At the HSE level, germanium substituting for indium (next to 3 Cu and 7 Ni) in In4Cu3Ni5 (P2/m) (1 in 8) shows a substitution energy of -0.68 eV.
At the GGA-PBEsol level, phosphorus substituting for selenium (next to 2 Bi, 1 La and 3 Li) in BiLaLi2Se4 (P2/m) (1 in 16) shows a substitution energy of 2.23 eV.
At the MACE-MPA-0 (machine-learned potential) level, nickel substituting for zinc in Zn3LaMg2 (P6/mmm) (1 in 18) shows a substitution energy of 0.18 eV.
At the r2SCAN+D3(BJ) level, sulfur substituting for selenium (next to 1 In) in InYSe3 (R3m) (1 in 21) shows a substitution energy of -0.39 eV.
According to GGA-PBEsol, Al substituting for B in La2Pd6B (R-3m) (1 in 4) has a substitution energy of -0.87 eV.
At the PET-OMAD-S+D3(BJ) (machine-learned potential) level, Ba substituting for Mg (12-fold site) in MgB7 (Imma) (1 in 4) shows a substitution energy of 6.43 eV.
According to MACE-MPA-0 (machine-learned potential), hafnium substituting for indium in thortveitite-type indium disilicate (1 in 6) has a substitution energy of -5.50 eV.
According to HSE, cobalt substituting for tungsten in D019 Ir3W (P6_3/mmc) (1 in 6) has a substitution energy of 0.87 eV.
At the r2SCAN+rVV10 level, iodine substituting for selenium in V2Se (P4/nmm) (1 in 8) shows a substitution energy of 1.55 eV.
At the r2SCAN+rVV10 level, platinum substituting for silicon in silicon disulfide (P2_1/c) (1 in 12) (remark: doubtful: it includes the strain energy of another functional's geometry) shows a substitution energy of 3.39 eV.
According to HSE, silicon substituting for antimony (site 4 of 6) in Al3GaIn2Sb6 (Pm) (1 in 24) (remark: doubtful) has a substitution energy of 1.32 eV.
According to DFT-LDA, Pt substituting for Si in YSi2 (P6/mmm) (1 in 16) (remark: doubtful: it includes the strain energy of another functional's geometry) has a substitution energy of -3.22 eV.